When AuNiBi2 (P-3m1) is calculated with vdW-DF-C09, the density of states within about 0.2 eV of the Fermi level is 0.483 states/eV per atom, the mean Fermi velocity is 6.008 10⁵ m/s, the shear modulus (Hill average) is 27.01 GPa, the Young's modulus (Hill average) is 73.91 GPa, the elastic constant C11 is 126.4 GPa and the elastic constant C12 is 80.03 GPa. We ran vdW-DF-C09 on KBiRu2O6 (Imm2) (uniaxial strain ∥ [001]: -4.5%, transverse dimensions constant) and found that its density of states within about 0.2 eV of the Fermi level is 0.609 states/eV per atom, its spin polarisation near the Fermi level is -10.60 % and its largest spin moment on one atom is 0.977 μB.